First-principles data

oxygen vacancy (V_O) close to the interface between amorphous La2O3 and amorphous SiO2, 1.8 Å into the amorphous La2O3 from interface 1 by DFT-r2SCAN (remark: one site in one model; one charge is only metastable; the glass itself may hold the carrier; the defect moves or rebonds away from this site; a nearby site is lower; a lower state of another sort isn't counted; a lower structure may be missing; the same calculation in HSE06 missed its lab check) → transition level above valence band of amorphous La2O3 (+2/+1) 3.79 eV